Calculated properties

DFT (r2SCAN) predicts that RbKZrF6 (P312) has a formation energy of -3.64 eV/atom.
DFT (r2SCAN) predicts that Mg$_{2}$Ge$_{4}$S$_{3}$Se$_{3}$ (Cm) has a formation energy of -0.58 eV/atom.
hybrid DFT (HSE06) gives Cu$_{3}$AgSi$_{2}$Se$_{6}$ (P1) a formation energy of -0.40 eV/atom.
optB88-vdW predicts that Ti$_{3}$Mn$_{3}$IrRh$_{2}$Sn$_{3}$ (Imm2) (remark: doubtful: it includes the strain energy of another functional's geometry) has a formation energy of -0.43 eV/atom.